DFT results

Bi2MnInO6 [#1]; r²SCAN+U and HSE06 (remark: signs depend on the cell's orientation); piezoelectric tensor component e21: 1.69 C m⁻²; piezoelectric tensor component e22: 1.67 C m⁻²; piezoelectric tensor component e23: 0.10 C m⁻²; piezoelectric tensor component e24: -0.04 C m⁻²; piezoelectric tensor component e25: -0.03 C m⁻²; piezoelectric tensor component e26: -0.38 C m⁻²
Ca2ScSbO6 [P21/c]; DFT (r2SCAN); vib. free energy (50 K): 65 meV/atom; vib. free energy (100 K): 64 meV/atom; vib. free energy (200 K): 56 meV/atom; vib. free energy (298 K): 41 meV/atom; vib. free energy (600 K): -43 meV/atom; vib. free energy (1000 K): -210 meV/atom
AuGeS [Pmn21], at 600 K; DFT (r2SCAN) (remark: metallic, and in good metals electrons carry most of the heat; the lattice part leaves out scattering by electrons, so may be too high); a-axis phonon thermal conductivity κph: 1.6 W m⁻¹ K⁻¹; lattice thermal conductivity κl in the b direction: 1.2 W m⁻¹ K⁻¹; κ_lat (c axis): 1.8 W m⁻¹ K⁻¹
Na2UO4 [#55]; r²SCAN + spin-orbit coupling; intrinsic σ/τ along the a axis at 900 K: 3.3e-05 ×10¹⁸ per Ω m s; intrinsic b-axis conductivity per unit relaxation time (σb/τ) at T = 900 K: 5.9e-05 ×10¹⁸ per Ω m s; undoped conductivity σ along lattice vector c divided by scattering time τ at 900 K: 0.00020 ×10¹⁸ per Ω m s
GaAlO3 [#33]; DFT (r2SCAN); refractive index na (E ∥ a): 1.864; refractive index nb (E ∥ b): 1.858; nc: 1.833
BaCaGaF7 [#13]; hybrid DFT (HSE06); ion-clamped dielectric constant: 2.21; index of refraction: 1.49; optical anisotropy Δn: 0.015; sub-gap reflectivity R: 0.038; electronic dipole polarizability: 9.54 Å³ per formula unit
Na2TcBr6 [#14]; r²SCAN+rVV10 (remark: without LO-TO splitting); ω_max(Γ): 246 cm^-1
Ba(OCN)I [#62], hole carriers; HSE06 + spin-orbit coupling; thermopower S with 1e+18 carriers/cm³ at 900 K: 736 μV/K; thermopower S with 1e+19 carriers/cm³ at 900 K: 538 μV/K; thermopower S with 1e+20 carriers/cm³ at 900 K: 340 μV/K; thermopower S with 1e+21 carriers/cm³ at 900 K: 147 μV/K
K2Ni(CO3)2·4H2O [#14]; r²SCAN+U+rVV10; specific heat at constant volume at 298 K: 0.904 kJ/(kg K)
Sr3OsO6 [#2]; hybrid DFT (HSE06); ion-clamped dielectric constant: 4.32; index of refraction: 2.08; optical anisotropy Δn: 0.064; sub-gap reflectivity R: 0.123; electronic dipole polarizability: 18.5 Å³ per formula unit
danburite (CaSi2B2O8); DFT (r2SCAN); square root of the per-axis mean-square displacement (MSD) of Ca at 0 K: 0.049 Å; square root of the per-axis mean-square displacement (MSD) of Si at 0 K: 0.039 Å; square root of the per-axis mean-square displacement (MSD) of B at 0 K: 0.050 Å; square root of the per-axis mean-square displacement (MSD) of O at 0 K: 0.054 Å
La2GaN3 [C2/c], at 300 K; DFT (r2SCAN); frequency below which phonons contribute 50% of κL: 49 cm^-1; frequency below which phonons contribute 90% of κL: 191 cm^-1
ordered GeTe0.8Se0.2 [#12]; r²SCAN + spin-orbit coupling (remark: The undoped crystal's own electrons and holes change the coefficient by 10 μV/K or more up to 10¹⁸ per cm³ at 300 K, up to 10¹⁹ at 600 K and up to 10²⁰ at 900 K, and the second set's often at heavier doping and lower temperature too. Those values hang on the gap, and on giving electrons and holes the same relaxation time. r2SCAN usually makes a gap too narrow. HSE06 gives these bands a gap of 0.28 eV); undoped Seebeck coefficient at 300 K: 104 μV/K; undoped Seebeck coefficient at 600 K: 74 μV/K; undoped Seebeck coefficient at 900 K: 53 μV/K
Zr3O [#182], calculated at 600 K; DFT (r2SCAN) (remark: metallic, and in good metals electrons carry most of the heat; by r2SCAN, their part is 6.6 W/(m K) at 300 K; the lattice part leaves out scattering by electrons, so may be too high); a-axis lattice thermal conductivity of a single 100 nm grain: 3.8 W m⁻¹ K⁻¹; phonon thermal conductivity in the b direction inside one 100 nm grain: 3.8 W m⁻¹ K⁻¹; lattice thermal conductivity along the c axis within a single 100 nm grain: 6.0 W m⁻¹ K⁻¹
CrNbS5 [#11], calculated at 300 K; r²SCAN+rVV10 (remark: metallic, and in good metals electrons carry most of the heat; the lattice part leaves out scattering by electrons, so may be too high); lattice thermal conductivity: 7.8 W m⁻¹ K⁻¹; lattice thermal conductivity κ_pure of isotopically pure material: 7.9 W m⁻¹ K⁻¹; lattice thermal conductivity including grain-boundary scattering (100 nm grains): 5.2 W m⁻¹ K⁻¹; lattice thermal diffusivity αL: 4.0 mm²/s; CV: 1.93 MJ/(m³ K); anharmonic linewidth/frequency (heat-capacity-weighted, %): 0.76
La4Ga2O9 cuspidine, conduction electrons; hybrid DFT (HSE06); thermopower S with 1e+18 carriers/cm³ at 600 K: -500 μV/K; thermopower S with 1e+19 carriers/cm³ at 600 K: -305 μV/K; thermopower S with 1e+20 carriers/cm³ at 600 K: -132 μV/K
SnGe4O9 [#5], hole carriers; HSE06 + spin-orbit coupling; thermopower S with 1e+18 carriers/cm³ at 600 K: 791 μV/K; thermopower S with 1e+19 carriers/cm³ at 600 K: 593 μV/K; thermopower S with 1e+20 carriers/cm³ at 600 K: 395 μV/K; thermopower S with 1e+21 carriers/cm³ at 600 K: 197 μV/K
KCN [Pmmn]; DFT (r2SCAN); static relative permittivity: 4.4 [lab value: KCN (Fm-3m): static permittivity = 6.15 (298 K, at 2 MHz)]
Ca3Fe2TiO8 [#4]; r²SCAN+U and HSE06; largest longitudinal component of the piezoelectric stress tensor in any direction: 0.35 C m⁻²; longitudinal piezoelectric d constant maximised over direction: 2.9 pC/N; highest shear-mode piezoelectric charge coefficient: 4.1 pC/N; magnitude of dh: 0.7 pC/N; largest longitudinal piezoelectric voltage constant: 11.1 mV m/N; largest squared thickness coupling factor: 0.2 %
orthorhombic SnSe [#62], calculated at 300 K; r²SCAN+rVV10; median phonon mean free path for heat conduction: 14 nm; median group velocity of heat-carrying phonons: 1.4 km/s; τ_median of heat-conducting phonons: 9.6 ps
Bi2MnPdO6 [R3]; hybrid DFT (HSE06); ion-clamped dielectric constant: 10.7; index of refraction: 3.27; optical anisotropy Δn: 0.108; sub-gap reflectivity R: 0.282; electronic dipole polarizability: 23.5 Å³ per formula unit
orthorhombic LiTiO(PO4), calculated at 300 K; DFT (r2SCAN); frequency below which phonons contribute 50% of κL: 87 cm^-1; frequency below which phonons contribute 90% of κL: 413 cm^-1
BaFe2OS2 [#59], calculated at 300 K; DFT (r2SCAN); frequency below which phonons contribute 50% of κL: 45 cm^-1; frequency below which phonons contribute 90% of κL: 108 cm^-1
ZnCoF6 [R-3], at 300 K; r²SCAN+U; frequency below which phonons contribute 50% of κL: 60 cm^-1; frequency below which phonons contribute 90% of κL: 130 cm^-1
Ag2GeF6 [#14], conduction electrons; HSE06 + spin-orbit coupling; thermopower S with 1e+18 carriers/cm³ at 600 K: -502 μV/K; thermopower S with 1e+19 carriers/cm³ at 600 K: -307 μV/K; thermopower S with 1e+20 carriers/cm³ at 600 K: -130 μV/K
ordered FeAs0.5P1.5 [#6]; DFT (r2SCAN); highest polar longitudinal optical phonon frequency: 501 cm^-1
LiN3·H2O [#193]; hybrid DFT (HSE06); ion-clamped dielectric constant: 2.52; index of refraction: 1.59; optical anisotropy Δn: 0.249; sub-gap reflectivity R: 0.052; electronic dipole polarizability: 5.36 Å³ per formula unit
TiTe2 [#166]; PBEsol + spin-orbit coupling; ΔSC: 0.073 meV; λL: 70 nm; ξ: 960 nm; electronic specific heat coefficient γ including electron-phonon enhancement: 5.2 mJ/(K² mol of formula units); Fermi-level density of states g(EF) summed over spin: 0.51 per eV per atom; plasma frequency ωp: 3.4 eV
B20 PdAl, conduction electrons; HSE06 + spin-orbit coupling; thermopower S with 1e+18 carriers/cm³ at 600 K: 26 μV/K; thermopower S with 1e+19 carriers/cm³ at 600 K: 26 μV/K; thermopower S with 1e+20 carriers/cm³ at 600 K: 25 μV/K; thermopower S with 1e+21 carriers/cm³ at 600 K: 22 μV/K
Ba2As2O5 [#14]; DFT (r2SCAN); computed smallest direct gap: 3.38 eV
K2AgBi [#63], hole carriers; r²SCAN + spin-orbit coupling (remark: The undoped crystal's own electrons and holes change the coefficient by 10 μV/K or more up to 10¹⁸ per cm³ at 900 K, and the second set's often at heavier doping and lower temperature too. Those values hang on the gap, and on giving electrons and holes the same relaxation time. r2SCAN usually makes a gap too narrow. HSE06 gives these bands a gap of 1.12 eV); thermopower S with 1e+18 carriers/cm³ at 600 K: 720 μV/K; thermopower S with 1e+19 carriers/cm³ at 600 K: 522 μV/K; thermopower S with 1e+20 carriers/cm³ at 600 K: 324 μV/K; thermopower S with 1e+21 carriers/cm³ at 600 K: 139 μV/K
CuAuF6 [#148]; DFT (r2SCAN); square root of the per-axis mean-square displacement (MSD) of Cu at 0 K: 0.038 Å; square root of the per-axis mean-square displacement (MSD) of Au at 0 K: 0.030 Å; square root of the per-axis mean-square displacement (MSD) of F at 0 K: 0.066 Å